DFT results

Calculations on the neutral complex [MgCl(OH)(H2O)4] in water (octahedral, singlet) with B3LYP-D4/C-PCM with no outer waters yield a Mg-Cl distance of 2.516 Å, a bond length R(Mg–OH) of 1.962 Å, a d_min(Mg–OH2) of 2.136 Å and a d_max(Mg–OH2) of 2.146 Å.